Within EV93, a (100)-oriented surface of Fe2Pt4Pd3 intermetallic (C2/m) (8.2 Å slab) is found to have an electronic DOS in a window of about ±0.2 eV centered on the Fermi energy of 0.810 states/eV per atom, a spin polarisation in the vicinity of the Fermi level of -24.47 % and a maximum local spin moment of 3.341 μ_B.
Within r2SCAN, the (001) surface of PdNi2P (Cmcm) (9.7 Å film) is found to have an electronic DOS in a window of about ±0.2 eV centered on the Fermi energy of 0.548 states/eV per atom.
The (010) surface of NiIn2 (Fddd) (7.0 Å film) was studied in HSE06, where its electronic DOS in a window of about ±0.2 eV centered on the Fermi energy equals 0.414 states/eV per atom.
Within BEEF-vdW, a (100)-cut slab of Y2RhNiAl intermetallic (thickness ≈ 8 Å, indices referred to the ordered cell, Zn substituted for the outermost Al) is found to have an electronic DOS in a window of about ±0.2 eV centered on the Fermi energy of 0.777 states/eV per atom.
A (0001)-oriented surface of Fe2Co3 intermetallic (R-3m) (8.1 Å slab) was studied in r2SCAN, where its electronic DOS in a window of about ±0.2 eV centered on the Fermi energy equals 0.663 states/eV per atom, its spin polarisation in the vicinity of the Fermi level equals -64.17 %, its maximum local spin moment equals 3.017 μ_B and its μ_orb of the most magnetic element equals 0.053 μ_B.
Within r²SCAN+SOC, the (11-20) La2SbSe surface (R-3m) (6.6 Å slab) is found to have an electronic DOS in a window of about ±0.2 eV centered on the Fermi energy of 0.425 states/eV per atom.
Within BLYP, a (010)-cut slab of barium tin chloride Ba3SnCl2 (thickness ≈ 10 Å, indices referred to the ordered cell, Pb substituted for the outermost Ba) is found to have an electronic DOS in a window of about ±0.2 eV centered on the Fermi energy of 0.302 states/eV per atom.
Within r²SCAN+rVV10, a (010)-oriented surface of vanadium carbide V3C (Cmcm) (12.6 Å slab) is found to have an electronic DOS in a window of about ±0.2 eV centered on the Fermi energy of 0.734 states/eV per atom.
the (111) ordered W0.5Mo0.5 surface (Fd-3m) (14.5 Å slab) was studied in r²SCAN+SOC, where its electronic DOS in a window of about ±0.2 eV centered on the Fermi energy equals 0.465 states/eV per atom.
Within HSE06, the (010) surface of Mg2Pt3Pd8 (P-1) (11.8 Å film) is found to have an electronic DOS in a window of about ±0.2 eV centered on the Fermi energy of 0.789 states/eV per atom.
A two-dimensional structure of iron rhodium selenide FeRhSe2 (P-4m2) (1L) was studied in HSE06+D3(BJ), where its electronic DOS in a window of about ±0.2 eV centered on the Fermi energy equals 0.300 states/eV per atom.
Within HSE03, a (010)-oriented surface of Au3In2Sn intermetallic (P2_1/m) (5.8 Å slab) is found to have an electronic DOS in a window of about ±0.2 eV centered on the Fermi energy of 0.329 states/eV per atom.
A (10-10)-cut slab of calcium gold antimonide Ca2Au6Sb (thickness ≈ 11 Å, indices referred to the ordered cell, Pt substituted for the outermost Au) was studied in rMS-RPBEl, where its electronic DOS in a window of about ±0.2 eV centered on the Fermi energy equals 0.354 states/eV per atom.
the (11-20) diniobium carbide surface (P-3m1) (6.2 Å slab) was studied in optB88-vdW, where its electronic DOS in a window of about ±0.2 eV centered on the Fermi energy equals 0.861 states/eV per atom.
Within r2SCAN, a (100)-oriented surface of La3Ni intermetallic (Pnma) (10.5 Å slab) is found to have an electronic DOS in a window of about ±0.2 eV centered on the Fermi energy of 1.255 states/eV per atom.
A (101)-cut slab of Nb5Al3 intermetallic (approximately 11 Å thick) was studied in PBEsol, where its electronic DOS in a window of about ±0.2 eV centered on the Fermi energy equals 0.897 states/eV per atom.
The (10-11) surface of Ti2Ta (P6/mmm) (9.1 Å film) was studied in HSE06 (remark: doubtful: the cells may differ in a second way, such as a distortion that only some of them made, so their differences needn't come from the stated change), where its electronic DOS in a window of about ±0.2 eV centered on the Fermi energy equals 1.094 states/eV per atom.
Within HSE12s, the (11-20) surface of Fe2PtNi (R-3m) (6.5 Å film) is found to have an electronic DOS in a window of about ±0.2 eV centered on the Fermi energy of 0.160 states/eV per atom, a spin polarisation in the vicinity of the Fermi level of 20.34 % and a maximum local spin moment of 3.519 μ_B.
the calcium platinum germanide Ca2Pt2Ge (Fdd2) was studied in optB88-vdW, where its electronic DOS in a window of about ±0.2 eV centered on the Fermi energy equals 0.407 states/eV per atom.
Within r2SCAN, the (111) surface of Co3Ni (Pm-3m) (4.0 Å film) is found to have an electronic DOS in a window of about ±0.2 eV centered on the Fermi energy of 0.824 states/eV per atom, a spin polarisation in the vicinity of the Fermi level of -65.94 % and a maximum local spin moment of 2.068 μ_B.
Within HISS, a (100)-oriented surface of SrAu4ZnIn intermetallic (I-4m2) (10.6 Å slab) (remark: doubtful) is found to have an electronic DOS in a window of about ±0.2 eV centered on the Fermi energy of 0.256 states/eV per atom.
Within PBEsol, a (100)-oriented surface of vanadium molybdenum tantalum oxide VMoTaO6 (P-42_1m) (7.1 Å slab) is found to have an electronic DOS in a window of about ±0.2 eV centered on the Fermi energy of 0.295 states/eV per atom and a spin polarisation in the vicinity of the Fermi level of 9.36 %.
Within r2SCAN, a (110)-oriented surface of Co5Pd intermetallic (P4/mmm) (5.4 Å slab) is found to have an electronic DOS in a window of about ±0.2 eV centered on the Fermi energy of 0.785 states/eV per atom, a spin polarisation in the vicinity of the Fermi level of -67.50 % and a maximum local spin moment of 2.111 μ_B.
A (10-10)-oriented surface of V2W intermetallic (P6_3/mmc) (8.5 Å slab) was studied in r2SCAN, where its electronic DOS in a window of about ±0.2 eV centered on the Fermi energy equals 0.914 states/eV per atom.
Within HISS, the (110) surface of ZrAg5 (C2/m) (11.0 Å film) is found to have an electronic DOS in a window of about ±0.2 eV centered on the Fermi energy of 0.393 states/eV per atom.
The (11-20) surface of GeSi6C (R3m) (5.5 Å film) was studied in r2SCAN (remark: doubtful), where its electronic DOS in a window of about ±0.2 eV centered on the Fermi energy equals 0.247 states/eV per atom.
A (100)-oriented surface of CaZnGa3 intermetallic (I-4m2) (4.2 Å slab) was studied in HSE12 (remark: doubtful), where its electronic DOS in a window of about ±0.2 eV centered on the Fermi energy equals 0.254 states/eV per atom.
Within r2SCAN, a (101)-oriented surface of hafnium silver germanide HfAgGe2 (P4/nmm) (7.1 Å slab) is found to have an electronic DOS in a window of about ±0.2 eV centered on the Fermi energy of 0.381 states/eV per atom.
The (100) surface of AgCu9 (Cmmm) (7.3 Å film) was studied in MS-B86bl (remark: doubtful: the k-mesh, or the interpolation on it, may be too coarse), where its electronic DOS in a window of about ±0.2 eV centered on the Fermi energy equals 0.308 states/eV per atom.
A two-dimensional structure of zirconium niobium telluride ZrNb2Te6 (C2/m) (1L) was studied in HSEsol (remark: doubtful: the cells may differ in a second way, such as a distortion that only some of them made, so their differences needn't come from the stated change), where its electronic DOS in a window of about ±0.2 eV centered on the Fermi energy equals 0.567 states/eV per atom.
Within HSE06, a (10-10)-oriented surface of titanium ruthenium phosphide TiRuP (P-62m) (5.4 Å slab) is found to have an electronic DOS in a window of about ±0.2 eV centered on the Fermi energy of 0.602 states/eV per atom.
WRu3 intermetallic (I4/mmm) was studied in r²SCAN+SOC, where its electronic DOS in a window of about ±0.2 eV centered on the Fermi energy equals 0.811 states/eV per atom and its ⟨vF⟩ equals 4.984 10⁵ m/s.